crystal & space group & method & result \\
\hline
InGa4P3NSb & Cm & r2SCAN & cell volume per atom 20 Å³/atom \\
As1 Cu3 S1 Se3 & Cm & r²SCAN+SOC & D(E) averaged from about 0.4 eV below to about 0.4 eV above E$_{F}$ 0.308 states/eV per atom \\